Computed values

At the SCAN level, hcp Tc in No. 194 shows a DOS near EF (about ±0.2 eV) of 0.955 states/eV per atom and a Fermi velocity averaged over the Fermi surface of 5.442 10⁵ m/s.
At the DFT (LDA) level, LiNiSi2 in Cmcm shows a DOS near EF (about ±0.2 eV) of 0.347 states/eV per atom.
According to revPBE, TiCoNiAl in Pmmm has a DOS near EF (about ±0.2 eV) of 0.887 states/eV per atom and a Fermi velocity averaged over the Fermi surface of 3.031 10⁵ m/s.
According to DFT (LDA), trigonal TiYO3 in No. 156 (at 5 GPa) has a DOS near EF (about ±0.2 eV) of 0.469 states/eV per atom, a spin polarisation in the vicinity of the Fermi level of 73.86 % and a largest on-site spin moment of 0.941 Bohr magnetons. In the lab, TiYO3 (Pnma) at ambient pressure shows an ordered moment of 0.77 μB (powder, for Ti, low temperature, neutron diffraction).
According to RPBE, orthorhombic ordered Hf0.5Ti0.5Si in No. 65 (at 20 GPa) has a DOS near EF (about ±0.2 eV) of 0.436 states/eV per atom.
At the TPSS level, tetragonal Sr2NbHfO6 in No. 123 shows a DOS near EF (about ±0.2 eV) of 0.226 states/eV per atom.
According to DFT-PBEsol, orthorhombic V2SnPbH2 in No. 25 has a DOS near EF (about ±0.2 eV) of 0.902 states/eV per atom, a spin polarisation in the vicinity of the Fermi level of 31.64 % and a largest on-site spin moment of 0.944 Bohr magnetons.
According to DFT-PBEsol, C54 TiGe2 in Fddd (-2.25% biaxial strain in the (001) plane) has a DOS near EF (about ±0.2 eV) of 0.371 states/eV per atom, a total energy per atom referenced to zero strain of 14.56 meV atom⁻¹ and a mean biaxial stress (tension positive) of -6.491 GPa.
According to DFT-PBEsol, trigonal HfWMo2N4 in No. 156 (at 10 GPa) has a DOS near EF (about ±0.2 eV) of 0.343 states/eV per atom.
At the DFT-PBEsol level, monoclinic ordered Hf0.75Ti0.25N in No. 12 shows a DOS near EF (about ±0.2 eV) of 0.370 states/eV per atom.
According to AM05, trigonal Zr2NbN3 in No. 164 has a DOS near EF (about ±0.2 eV) of 0.373 states/eV per atom.
According to PW91, monoclinic ordered PdGe0.5Si0.5 in No. 11 (+2.25% uniaxial strain along [010]) has a DOS near EF (about ±0.2 eV) of 0.273 states/eV per atom.